Q: What does DFT-HSE06 give for Cu₃Sn (P6₃/mmc, hexagonal) (remark: doubtful: it includes the strain energy of another functional's geometry)?
A: The enthalpy of formation is -0.05 eV/atom.
In the lab, Cu3Sn (ε) shows a formation enthalpy of -31 kJ/mol (298 K).

Task: estimate the DFT-r2SCAN result for ZnCd5Se3TeS2 (Pm) (remark: doubtful: it includes the strain energy of another functional's geometry).
Answer: enthalpy of formation -0.73 eV/atom